Calculated properties

formula; system; theory; remark; result
gas-phase dissociative electron attachment e⁻ + Hguan → guan + H⁻; parent molecule: N,N'-diisopropyl-N'',N''-dimethylguanidine, guan: the neutral radical of the N,N'-diisopropyl-2-dimethylamidoguanidinato ligand; B2GP-PLYP-D3(BJ)//ωB97X-D3(BJ); not checked against measurements; thermochemical threshold energy at 0 K 3.64 eV
a-HfO₂ with an OH site density of 6.7 sites/nm²; "reaction O-H* + HfCl4 → O-HfCl3* + HCl at a full inhibitor layer of CF3COOH (bound by CF3COOH + OH* → C2O2F3* + H2O; 4.2 per nm²), less one molecule per cell,, 1.19 nm² cell, gas at 10 Pa"; transition-state theory on ωB97M-V//r2SCAN+rVV10; "not checked against measurements; from a constrained structure, not a true saddle; one patch of a glass that a learned potential made; the products lie above the transition state; with estimated vibrations"; "Arrhenius activation energy of the reaction from the adsorbed state (250 °C) 0.83 eV; log10 of the rate constant of the reaction from the adsorbed state in s⁻¹ (250 °C) 5.1; log10 of the reaction probability per collision (250 °C) -4.8"
non-crystalline In–Ga–Zn oxide with [In]:[Ga]:[Zn] = 5:1:6; "O atom (neighbours In at 2.09 Å (which has 4 O), In at 2.31 Å (4 O), In at 2.31 Å (6 O), In at 2.43 Å (6 O); 2.53 Å from the defect) at an O vacancy holding one H (charge +1; as H on metal; the missing O was bonded to 2 In and 2 Zn; nearest metals Zn at 1.9 Å, In at 2.0 Å, In at 2.2 Å, Zn at 2.4 Å and Zn at 3.0 Å)"; DFT-r2SCAN; "not checked against measurements; a learned potential made the glass; without the cell's charged background, about 0.2 eV higher per unit of positive charge; with the core hole its sign may differ"; "initial-state O 1s binding-energy shift (relative to its element's mean in the defect-free film) 0.43 eV; initial-state O 1s binding-energy shift (relative to the same atom without the defect) 0.66 eV"
cyclo-CH(SiI)CHCHCHCH adsorption structure on NiSi(111) with Ni/Si surface termination; -; RPBE//rev-vdW-DF2; the same calculation in rev-vdW-DF2 missed its lab check; formation energy (against HI(g), SiH4(g), CH4(g) and H2(g)) 5.44 eV
w-AlN; B–B complex (BAl–BAl), in its lowest form at each charge; DFT-r2SCAN; "the pair may not be bound; not checked against measurements"; "relaxation volume (charge 0) -20.0 Å³; slope of the formation energy with tensile biaxial strain in the (001) plane (charge 0) 403 meV/%; slope of the formation energy with tensile strain under uniaxial stress along [100] (charge 0, minimum over orientations) 142 meV/%; slope of the formation energy with tensile strain under uniaxial stress along [100] (charge 0, maximum over orientations) 145 meV/%"
hexagonal La₂O₃; Ti on the La site (TiLa), charge +1, atom: O with 1 Ti at 1.83 Å and 3 La at 2.43 Å, 1.8 Å from the defect; PBEsol ΔSCF on r2SCAN geometries; such values missed their lab check; "core-level O 1s binding-energy shift (relative to the same site in the perfect crystal) 1.24 eV; core-level O 1s binding-energy shift (relative to the mean over O's sites in the perfect crystal) 1.37 eV"
gaseous TiF(NH3)⁺; triplet, cation of: amminefluorotitanium; ωB97M-V//ωB97X-D3(BJ); the singlet is spin-contaminated, so the true gap is probably about twice this; electronic energy of the singlet relative to the triplet 0.29 eV
the gas-phase reaction ZrMe4 + NH3 → ZrMe3(NH2) + CH4; -; PBE0-D3(BJ); -; "magnitude of the transition state's imaginary frequency 1347 cm-1; N-H distance in the transition state (breaking bond) 1.306 Å; Zr-C distance in the transition state (breaking bond) 2.494 Å; C-H distance in the transition state (forming bond) 1.423 Å; Zr-N distance in the transition state (forming bond) 2.218 Å"